First-principles data

| Compound | Symmetry | System | Theory | Remark | Result |
|---|---|---|---|---|---|
| RhHf7V7W5O48 | P1 | - | DFT-r2SCAN | - | total magnetic moment per atom 0.0 μB/atom |
| Hf₂ZrN₄ | Cmcm | - | DFT-HSE06 | - | computed band gap 0.7 eV |
| YCo₃GeB | P6/mmm | - | DFT-r2SCAN | the magnetic order is undecided | total magnetic moment per atom 0.0 μB/atom |
| Mn₂Au₂OS₃ | P3m1 | elements: metals | DFT-r2SCAN | - | minimum site-exchange energy of two unlike atoms 1.87 eV |